First-principles data

- TiSeTe in F-43m, on the lattice of HfSeTe: HSE06 hybrid DFT calculated band gap 0.00 eV
- In3PAsSb in Cm, No. 8: HSE06 hybrid DFT calculated band gap 0.39 eV
- chromium nitride (Cr3N) in P-6m2, No. 187, on the lattice of Co3N: DFT-LDA calculated band gap 0.00 eV
- In4N2PSb in P3m1, -2% biaxial strain in the (0001) plane: r2SCAN meta-GGA calculated band gap 0.00 eV
- CuAgCdSiS2Te2 in C2, No. 5: evGW0@r2SCAN calculated band gap 1.03 eV
- Pd-Rh compound PdRh2 in I4/mmm, No. 139: HSE06 hybrid DFT calculated band gap 0.00 eV
- Ca4O4BrCl3 in Cm: rVV10 calculated band gap 2.62 eV
- In2Ge2O7 in Fd-3m: PBE0 calculated band gap 3.88 eV; vs experiment: In2Ge2O7 (C2/m): band gap 4.43 eV